We ran HSE06 hybrid DFT on interstitial H in amorphous In-Ga-Zn oxide (In:Ga:Zn = 1:4:1) (174-atom sample no. 8) (remark: a learned potential made the glass; the activation energy is too high, to judge by measurements) and found that its long-range migration barrier from the lowest-energy site, charge state +1 is 1.62 eV. When missing oxygen atom in amorphous In-Zn oxide with an In-to-Zn atomic ratio of 1:5 (structure 1, 150 atoms per cell) is calculated with HSE06 hybrid DFT (remark: a learned potential made the glass; not checked against measurements; corrected for the glass's own relaxation), the long-range migration barrier from the lowest-energy site, charge state +2 is 1.15 eV. When H interstitial in amorphous InGaZnO4 (cooling rate 3 K/ps) (structure 5, 168 atoms per cell) is calculated with HSE06 (relaxed in HSE06) (remark: a learned potential made the glass; the activation energy is too high, to judge by measurements; the highest saddle's energy is only estimated), the long-range migration barrier from the lowest-energy site, charge state +1 is 1.14 eV. When interstitial H in amorphous Ga-Zn oxide (Ga:Zn = 1:2) (mean over samples) is calculated with DD-PBE0 (remark: a learned potential made the glass; the activation energy is too high, to judge by measurements), the long-range migration barrier from the lowest-energy site, charge state +1 is 1.48 eV.